Simulation summary

compound	symmetry	method	result
beta-BaCu2S2	-	a photovoltaic cell's simulation (drift-diffusion, with HSE06's gap and AMSET on r2SCAN's bands)	cell efficiency under the laser at 405 nm 26.7 %; fill factor under the laser at 405 nm 83 %; short-circuit current per watt under the laser at 405 nm 320 mA/W; open-circuit voltage under the laser at 405 nm 1.01 V
beta-PbO	Pbcm	a photovoltaic cell's simulation (drift-diffusion, with HSE06's gap and AMSET on r2SCAN's bands)	cell efficiency under the laser at 405 nm 0.00 %
RhSCl	P3m1	a photovoltaic cell's simulation (drift-diffusion, with HSE06's gap and AMSET on r2SCAN's bands)	cell efficiency under the laser at 405 nm 56.5 %; fill factor under the laser at 405 nm 89 %; short-circuit current per watt under the laser at 405 nm 326 mA/W; open-circuit voltage under the laser at 405 nm 1.94 V
ordered ZnTe0.5Se0.5	R3m, #160	a photovoltaic cell's simulation (drift-diffusion, with HSE06's gap and AMSET on r2SCAN's bands)	cell efficiency under the laser at 405 nm 24.0 %; fill factor under the laser at 405 nm 82 %; short-circuit current per watt under the laser at 405 nm 324 mA/W; open-circuit voltage under the laser at 405 nm 0.91 V